tetragonal InP (space group P42/mnm), (001) surface plane, thickness t = 6.2 Å | DFT-HSE06 | EA: 4.3 eV [experimental value: InP (F-43m): electron affinity 4.38 eV (p-type)]
tetragonal Sc3Rh2Al (space group P4/mmm), (110) surface plane, thickness t = 9.1 Å | HISS+SOC | WF: 4.0 eV
Mo2Ru4CuAl (space group R-3m), neutral Ru vacancy (8-fold site), 32-atom cell, from the pure elements | DFT-PBEsol | E_f: 1.8 eV
monoclinic Ga4Ge4Te3S (space group Pm) | rev-vdW-DF2 (remark: doubtful: the gap is so narrow that the bands may be inverted) | harmonic average of the effective mass of holes over crystal directions: 0.243 m0